Computed values

crystal; functional; remark; electrode work function (WF) after interface cleavage [eV]; unrelaxed Wad [J m⁻²]
BaTi on a-ZrO2; r2SCAN; a learned potential made the glass; 2.564; 3.553